Sr4Ni4Sn2Si3Ge3 (space group Cm) | HSE06 hybrid DFT (remark: doubtful: it includes the strain energy of another functional's geometry) | formation enthalpy -0.48 eV/atom